RPBE ΔSCF on r2SCAN+rVV10 geometries predicts that a surface W atom (bonded to 10 W, and to Br of the adsorbate; level with the adsorbate-free surface's top heavy atom; one of 6 alike) beside reacted Br2 (split into 2 × Br (on W)) on adsorbate-free W(110) (surface coverage 0.88 nm⁻²) (remark: its lab check passed, but had no case like this; other products may be lower) has an E<sub>B</sub>(W 4f7/2) (E<sub>F</sub> = 0, calibrated to one experimental line) of 31.24 eV and a ΔBE(W 4f7/2) vs. the substrate peak of -0.15 eV.